DFT results

tetragonal YSi₂, Cd substituting for Si, 1 of 20 replaced by PET-OMAD-S (machine-learned potential) -> ΔE_sub 0.27 eV
TaSn2 [P6222] by OFR2 (remark: doubtful: it includes the strain energy of another functional's geometry) -> ΔHf 0.09 eV/atom
Pt₅Cu (110) [P4/mmm], 3.9 Å thick by r²SCAN+SOC (remark: doubtful: it includes the strain energy of another functional's geometry) -> surface energy per unit area 2.06 J m⁻²
Ca₂Rh₄InSb₃ [C222], Bi substituting for Sb (4-fold site), 1 of 9 replaced by HSE06 -> N(E) within ~0.4 eV of EF 0.444 states/eV per atom
Ba3Zn2P4 [C2/m] by SevenNet-l3i5 (machine-learned potential) -> ΔHf -0.87 eV/atom
WMoO₆ [Pm], free-standing 2D crystal, 1 monolayer by SG4 (remark: doubtful) -> CBM depth below vacuum 6.80 eV
Ba₂ScAsO₆ [Fm3̄m], Ge substituting for As, 1 of 4 replaced by PBEsol -> ΔE_sub 0.32 eV
Sr₃Zn₁₁ [C2/m], neutral O interstitial, 28-atom supercell by r²SCAN -> largest displacement of a host atom 0.511 angstrom
GaAl2PAs2 [Immm], (001) surface, 11.3 Å film by LDA -> N(E) within ~0.2 eV of EF 0.299 states/eV per atom
BaPd₂Ga (112̄0) [R3̄m], 8.8 Å thick by LDA (remark: doubtful) -> N(E) within ~0.2 eV of EF 0.534 states/eV per atom
MgZr₂Al [I4/mmm] by HSE06 -> N(E) within ~0.4 eV of EF 0.683 states/eV per atom
Ta₅Nb₄Pt (110) [P4/mmm], 9.3 Å thick by r²SCAN -> N(E) within ~0.2 eV of EF 0.982 states/eV per atom